First-principles data

| Crystal | Space group | Case | Theory | Lowest optical phonon frequency at Γ (imaginary shown as negative) [cm^-1] |
|---|---|---|---|---|
| L12 TiIr₃ | - | - | HSE12s | 136.0 |
| MgTi2C | R3m | - | PET-OMat-S (machine-learned potential) | 113.2 |
| orthorhombic ordered Ta₃Mo₀.₅W₁.₅ | Amm2 | - | DFT (PBEsol) | 79.01 |
| tetragonal Pt₂Cu₅Ni | I4/mmm | +2% biaxial strain in the (100) plane, other dimensions held | r2SCAN meta-GGA | 59.23 |